Q: What does DFT-r2SCAN give for Ni5SbP [P4/mmm]?
A: The interband ε2 (0.5 eV) is 63, the interband ε2 (0.75 eV) is 32, the interband ε2 (1 eV) is 21, the interband ε2 (1.25 eV) is 24, the interband ε2 (1.5 eV) is 28 and the interband ε2 (2 eV) is 15.

Task: estimate the DFT-r2SCAN result for Ir₂ZrGe [Cmcm, #63].
Answer: mean Bader basin volume (Ir) 19.8 Å³, mean Bader basin volume (Zr) 12.7 Å³ and mean Bader basin volume (Ge) 12.6 Å³